DFT results

Task: estimate the DFT (r2SCAN) result for a H-on-O substitution (site 1 of 4) in La₃GaO₆ in Cmc2₁, no. 36 (substitution level 1/24).
Answer: substitution energy 5.47 eV

Q: What does PET-OMat-S (machine-learned potential) give for a Zn-on-Si substitution in ZrSiS in P4/nmm, no. 129 (substitution level 1/8)?
A: The substitution energy is 0.93 eV.

Q: What does DFT (r2SCAN) give for a Pt-on-Au substitution (site 1 of 4) in Au₄CuInSn₆ in R3, no. 146 (substitution level 1/8)?
A: The substitution energy is -1.01 eV.

Task: estimate the hybrid DFT (HSE06) result for a Ba-on-Ca substitution in CaMgNi₂In₄ in Amm2, no. 38 (substitution level 1/4).
Answer: substitution energy 0.58 eV